Computed values

O adatom on the Mo(110) surface with an initial C6H6 areal density of 1.7 nm⁻², supercell area of 1.75 nm² by RPBE//rev-vdW-DF2 (remark: the same calculation in rev-vdW-DF2 missed its lab check on clean surfaces; the clean surface's cell may differ in width) => change in adsorption energy relative to the clean surface (positive = weaker binding) -0.01 eV